DFT results

crystal  symmetry  system  theory  longest Nb bond length in the first coordination shell [angstrom]  ΔV/V [%]
Nb4CN3  Pmm2, no. 25  at 12 GPa  DFT (PBE)  2.233  -3.634
Ta3Nb3C2N4  Cm  at 2.5 GPa  DFT (PBEsol)  2.226  -0.717